{"compound": "the aqueous conversion of [Co(C10H12N2O8)(H2O)]²⁻ (capped trigonal prismatic, quartet, ligand bound by 2 amine N and 4 carboxyl O) to [Co(C10H12N2O8)(H2O)]²⁻ (octahedral, quartet, ligand bound by 2 amine N and 3 carboxyl O)", "system": "ligand, in any protonation state: ethylenediaminetetraacetate", "method": "LC-ωPBE-D3(BJ)/SMD//B3LYP-D4 with no outer waters", "remark": "not checked against measurements", "standard Gibbs energy change at 25 °C [kJ/mol]": -3.9}
{"compound": "aqueous conversion of [In(C2H2O2S)(H2O)4]⁺ (distorted octahedral, singlet, ligand bound by 1 carboxyl O and 1 thiol S) to [In(C2H2O2S)(H2O)5]⁺ (pentagonal bipyramidal, singlet, ligand bound by 1 carboxyl O and 1 thiol S)", "system": "balanced by liquid water; ligand, in any protonation state: thioglycolate", "method": "r2SCAN-D4/SMD//B3LYP-D4 with no outer waters", "remark": "not checked against measurements", "standard Gibbs energy change at 25 °C [kJ/mol]": 18.9}
{"compound": "aqueous conversion of [Ce(H2O)8]³⁺ (square antiprismatic, doublet) to [Ce(H2O)7]³⁺ (capped octahedral, doublet)", "system": "balanced by liquid water", "method": "PBE0-D3(BJ)/SMD//B3LYP-D4 with no outer waters", "remark": "not checked against measurements", "standard Gibbs energy change at 25 °C [kJ/mol]": 6.1}
{"compound": "aqueous conversion of [SiF4(OH)]⁻ (trigonal bipyramidal, singlet) to [SiF4(OH)(H2O)]⁻ (octahedral, singlet)", "system": "balanced by liquid water", "method": "r2SCAN-D4/SMD//B3LYP-D4 with no outer waters", "remark": "not checked against measurements", "standard Gibbs energy change at 25 °C [kJ/mol]": 28.1}
{"compound": "aqueous conversion of [Fe(NH3)4(H2O)2]²⁺ (octahedral, quintet) to [Fe(NH3)4(H2O)2]²⁺ (octahedral, singlet)", "method": "r2SCAN-D4/SMD//B3LYP-D4 with no outer waters", "remark": "not checked against measurements; a species may have a lower form", "standard Gibbs energy change at 25 °C [kJ/mol]": 70.0}
{"compound": "aqueous conversion of [Fe(NH3)6]²⁺ (octahedral, quintet) to [Fe(NH3)6]²⁺ (octahedral, singlet)", "method": "ωB97M-V/SMD//B3LYP-D4 with no outer waters", "remark": "not checked against measurements", "standard Gibbs energy change at 25 °C [kJ/mol]": 39.2}
{"compound": "aqueous conversion of [Zn(C3H5NO2S)(H2O)2] (distorted trigonal bipyramidal, singlet, ligand bound by 1 amine N, 1 carboxyl O and 1 thiol S) to [Zn(C3H5NO2S)(H2O)3] (trigonal bipyramidal, singlet, ligand bound by 1 amine N and 1 thiol S)", "system": "balanced by liquid water; ligand, in any protonation state: L-cysteinate", "method": "LC-ωPBE-D3(BJ)/SMD//B3LYP-D4 with no outer waters", "remark": "not checked against measurements", "standard Gibbs energy change at 25 °C [kJ/mol]": 12.8}
{"compound": "aqueous conversion of [TaF(OH)4(H2O)] (octahedral, singlet) to [TaOF(OH)2(H2O)2] (octahedral, singlet)", "system": "balanced by liquid water", "method": "ωB97M-V/SMD//B3LYP-D4 with 12 explicit outer waters and a learned potential's vibrations", "remark": "not checked against measurements; unsure by about 10 kJ/mol", "standard Gibbs energy change at 25 °C [kJ/mol]": 1.0}
{"compound": "aqueous conversion of [In(NH3)5(H2O)]³⁺ (octahedral, singlet) to [In(NH3)5]³⁺ (trigonal bipyramidal, singlet)", "system": "balanced by liquid water", "method": "PBE0-D3(BJ)/SMD//B3LYP-D4 with no outer waters", "remark": "not checked against measurements", "standard Gibbs energy change at 25 °C [kJ/mol]": 12.1}
{"compound": "aqueous conversion of [Ga(C3H2O4)2(H2O)2]⁻ (octahedral, singlet, ligand bound by 4 carboxyl O) to [Ga(C3H2O4)2(H2O)]⁻ (trigonal bipyramidal, singlet, ligand bound by 4 carboxyl O)", "system": "balanced by liquid water; ligand, in any protonation state: malonate", "method": "r2SCAN-D4/SMD//B3LYP-D4 with no outer waters", "remark": "not checked against measurements", "standard Gibbs energy change at 25 °C [kJ/mol]": 17.5}
{"compound": "the aqueous conversion of [Sn(HPO4)(OH)4(H2O)]²⁻ (octahedral, singlet, ligand bound by 1 phosphoryl O, protonated at phosphoryl O) to [Sn(H2PO4)(OH)5]²⁻ (octahedral, singlet, ligand bound by 1 phosphoryl O, protonated at phosphoryl O ×2)", "system": "balanced by liquid water; ligand, in any protonation state: phosphate", "method": "r2SCAN-D4/SMD//B3LYP-D4 with no outer waters", "remark": "not checked against measurements", "standard Gibbs energy change at 25 °C [kJ/mol]": -0.7}
{"compound": "the aqueous conversion of [Mn(HO2)2(H2O)4] (octahedral, sextet, ligand bound by 2 O, protonated at O ×2) to [Mn(HO2)(H2O2)(OH)(H2O)2] (trigonal bipyramidal, sextet, ligand bound by 1 O and 1 OH, protonated at O ×2 and coordinated O)", "system": "balanced by liquid water; ligand, in any protonation state: peroxide", "method": "ωB97M-V/SMD//B3LYP-D4 with no outer waters", "remark": "not checked against measurements", "standard Gibbs energy change at 25 °C [kJ/mol]": 7.8}